Simulation summary

Tc on Zn's site in wurtzite ZnO (P63mc) (net spin 2 μB at charge +3 and 1 μB at charge +2) was studied in r2SCAN meta-GGA (remark: the spin is unsure; this method missed its lab check), where its (2+/3+) defect level above the top of the valence band equals 0.68 eV and its (2+/3+) defect level below the bottom of the conduction band equals 0.58 eV.
the W monomer on a monolayer of Rh strained pseudomorphically to Cu(111) was studied in transition-state theory on RPBE (remark: not checked against measurements; the added element's arrangement is assumed; the prefactor is assumed, and may be tenfold off), where its atomic exchange rate per path, adatom with surface atom, at 25 °C equals 0.0050 s⁻¹, its atomic exchange rate per path, adatom with surface atom, at 100 °C equals 6.8 s⁻¹, its atomic exchange rate per path, adatom with surface atom, at 250 °C equals 27000 s⁻¹ and its atomic exchange rate per path, adatom with surface atom, at 400 °C equals 2.9e+06 s⁻¹.
The band of the bend of NH bonded to three Al (mixed with the Mo-O stretch of O bonded to Mo; the highest in wavenumber of 3 such; one mode per cell) at the reacting site after the step O-H* + MoO2Cl2 → O-MoO2Cl* + HCl on AlN(10-10) with all Al on-top sites singly occupied by OH and all N on-top sites by H (cell covering 0.9 square nanometres) was studied in GGA-PBEsol (remark: not checked against measurements; the product may have lower forms; rough, from few k-points), where its in-plane IR intensity per cell (x + y) equals 3.0 km/mol.
Within B3LYP-D4/C-PCM, the aqueous cleavage of the Si-O bond of SiF-O at a corner of the cube Si8O12, whose other corners bear H (a cluster model of SiO2) by F⁻ (1 M etchant, 3 more waters treated explicitly, associative channel) (remark: this method missed its lab check) is found to have a Gibbs free energy rise ΔG (25 °C, between the two barrier-defining points of ωB97M-V) of 71.7 kJ mol⁻¹.
An O atom (bonded to 1 In and 2 Ga; 3.14 Å from the defect) at an O vacancy (charge 0; the missing O was bonded to 1 In and 2 Ga; nearest metals Ga at 1.3 Å, Ga at 1.4 Å, In at 2.6 Å, Ga at 3.3 Å and In at 3.7 Å) in amorphous In-Ga mixed oxide with a molar In-to-Ga ratio of 1:5 was studied in r2SCAN meta-GGA (remark: such values missed their lab check; a learned potential made the glass), where its ¹⁷O quadrupolar coupling constant C_Q equals 4.08 MHz and its η (EFG) equals 0.46.
Within r2SCAN meta-GGA, an O atom (bonded to 3 In; 3.53 Å from the defect) at interstitial H (charge +1; as a hydroxyl; nearest metals Zn at 2.5 Å, In at 2.6 Å, In at 2.7 Å, In at 2.9 Å and In at 3.1 Å) in amorphous In-Zn mixed oxide with a molar In-to-Zn ratio of 5:1 (remark: such values missed their lab check; a learned potential made the glass) is found to have a ¹⁷O quadrupolar coupling constant C_Q of 3.17 MHz and a η (EFG) of 0.72.
The etch step (*N)(*O)2Si(NH2) + HF(g) + HF(g) → (*N)(*O)SiF(NH2) + *OH + HF(g) (HF breaking the Si-O back bond, with a second HF as the proton's relay) on amorphous Si2N2O with surface concentrations [NH2] = 1.7 nm⁻², [OH] = 3.4 nm⁻² and [NH] = 3.4 nm⁻² (Si site, starting coordination 2 O (1.63, 1.64 Å) + 2 N (1.71, 1.72 Å), rupture of the 1.63 Å bond, lateral cell area 1.18 nm²) was studied in r²SCAN+rVV10 (remark: its edge-sharing tetrahedra may be unusually reactive; one patch of a glass that a learned potential made; one site of one small amorphous model; the surface is metastable, as it has a lower form), where its vibrational zero-point energy of the separated products relative to that of the separated reactants equals 0.12 eV.
Within r²SCAN with a full core hole, an O atom (neighbours Ga at 1.84 Å (which has 4 O), Ga at 1.89 Å (4 O), Ga at 1.90 Å (4 O)) in a-InGaZnO (In:Ga:Zn = 1:4:1) (melt-quench model no. 8, without defects, 1 eV smearing, energy calibration from the experimental ZnO peak position) (remark: not checked against measurements; a learned potential made the glass) is found to have an O K-edge absorption cross section at the 1st of 2 peaks of 1.39 Mb and a X-ray absorption cross-section σ at the 2nd of 2 O K-edge peaks of 0.89 Mb.